Computed values

| compound | symmetry | case | functional | remark | result |
|---|---|---|---|---|---|
| indium gallium zinc oxide | No. 10 | point defect P_O, cation-ordered structure, O site coordinated by 2 Ga + 2 Zn, average distance 2.03 Å, total magnetic moment 1 μB for q = 0 and 0 μB for q = -1, metastable configuration for q = -1 | DFT (r2SCAN) | one charge is never the lowest (negative U) | mass-weighted structural difference ΔQ = (Σ mi ΔR_i²)^½ between charge states 0 and -1 4.93 amu^½ Å; peak atomic displacement for the 0/-1 charge-state pair 0.39 Å |
| vacant O site near the boundary between non-crystalline Hf₀.₅Zr₀.₅O₂ and non-crystalline SiO₂ | - | a-SiO₂ side, 3.1 Å from interface 1, site with 2 Si nearest neighbors | hybrid DFT (HSE06) | one site in one model; not converged with the cell's size; this method missed its lab check; includes rebonding | mass-weighted atomic displacement on charge capture or emission, ΔQ (+2/0) 17.3 amu^½ Å |